Computed values

compound & symmetry & system & functional & remark & result & measured \\
\hline
TiNi3Y2Ge4 & No. 115 & Ni-site Pd (Pd_Ni) (8-fold site), 1 in 12 & r²SCAN & - & substitution energy -0.68 eV & - \\
MgCd6Se3Te4 & R3m & Bi substituting for Cd (site 5 of 6), 1 in 18 & HSE & - & substitution energy 2.06 eV & - \\
Cu2Pd3V & - & (101) thin film, about 13 Å thick ({301} on the underlying tetragonal axes), with Au for the outermost Cu & r²SCAN & - & work function 4.72 eV & - \\
FeNb2B2 & No. 127 & Fe-site Ni (Ni_Fe), 1 in 6 & HISS & - & density of states within about 0.4 eV of the Fermi level 0.226 states/eV per atom; spin polarisation near the Fermi level 2.68 %; net spin moment of the cell 11.26 μB; largest spin moment on one atom 2.912 μB & - \\
GaFeRuMn & No. 160 & Ga-site Zn (Zn_Ga), 1 in 8 & GGA-PBEsol & - & density of states within about 0.4 eV of the Fermi level 0.678 states/eV per atom; net spin moment of the cell 0.085 μB; largest spin moment on one atom 2.396 μB & - \\
In2ZnAg2S5 (010) & No. 8 & 7.9 Å film & optPBE-vdW & doubtful: it includes the strain energy of another functional's geometry & surface energy 0.48 J/m2 & - \\
Na2PSe3 & No. 64 & P-site Si (Si_P), 1 in 4 & GGA-PBEsol & - & substitution energy 0.20 eV & - \\
V2RhGa & I4/mmm & - & PET-OMat-S (machine-learned potential) & - & lowest optical phonon at the zone centre (negative if imaginary) 141.5 cm⁻¹ & - \\
Zr3O & No. 167 & Zr-site Nb (Nb_Zr), 1 in 24 & HSE & - & substitution energy 0.91 eV & - \\
Ti3ZrHf2N6 & No. 156 & Hf-site vanadium (site 2 of 2), 1 in 8 & MACE-MPA-0 (machine-learned potential) & - & substitution energy 1.64 eV & - \\
ordered Mg0.5Hg0.5Se (100) & No. 33 & 14.8 Å film & r²SCAN & - & ionization energy 6.04 eV & - \\
Al2Cu5Si (100) & No. 139 & 5.6 Å film & HSE & doubtful: it includes the strain energy of another functional's geometry & surface energy 1.23 J/m2 & - \\
Pd3PtSr2 & No. 166 & neutral missing Pt atom (V_Pt), 24-atom cell & OFR2 & - & density of states within about 0.4 eV of the Fermi level 0.441 states/eV per atom & - \\
platinum (311) & - & 9.5 Å film & GGA-PBEsol & - & work function 5.65 eV & Pt (Fm-3m): work function 5.6 eV (before Cs adsorption) \\
MgBi2O6 & P42/mnm & Cr substituting for Bi, 1 in 8 & r²SCAN & doubtful & substitution energy -2.25 eV & - \\
Ni6ZrSb & No. 123 & - & PBEsol+DMFT & - & largest lasting moment of a d shell in the paramagnet 0.066 μB; largest instantaneous moment of a d shell 1.022 μB; mass enhancement of the quasiparticles 1.358 & - \\